With BLYP, we obtain for ThSb2 (thorium diantimonide) (No. 129) a density of states N(E) averaged over approximately EF ± 0.2 eV of 0.422 states/eV per atom.
With PBE, we obtain for HfSi3C3Sn (No. 8) a density of states N(E) averaged over approximately EF ± 0.2 eV of 0.258 states/eV per atom.